Tl2Mn3Se4 [P42/mcm, #132] by r²SCAN -> formation energy -0.79 eV per atom
TiW2Os [F-43m, #216] by PBE -> formation energy -0.22 eV per atom
MnCoRhIr [P4/mmm, #123] by r²SCAN -> formation energy -0.17 eV per atom
ThI2Cl2 [I4122] by PBE -> formation energy -1.72 eV per atom
NaLi3MoO5 [P-1, #2] by r²SCAN -> formation energy -2.21 eV per atom
Rh3PbB [Pm-3m] by r²SCAN -> formation energy -0.23 eV per atom
Li3As [Fm-3m, #225] by PBE -> formation energy -0.70 eV per atom; vs measured: Li3As (P63/mmc): formation enthalpy = -340 kJ/mol
CaAgVO4 [Fdd2, #43] by r²SCAN+U -> formation energy -2.32 eV per atom
RbNaCdSe2 [I-4m2] by r²SCAN+rVV10 -> formation energy -1.11 eV per atom
Zr5Si3 [I4/mcm, #140] by r²SCAN -> formation energy -0.84 eV per atom; vs measured: Zr5Si3 (hexagonal, P63/mcm): formation enthalpy = -576.1 kJ/mol
Sr2Ni2GeN [Immm, #71] by r²SCAN -> formation energy -0.59 eV per atom
K3Na3TcAs3O [P63mc] by r²SCAN -> formation energy -0.66 eV per atom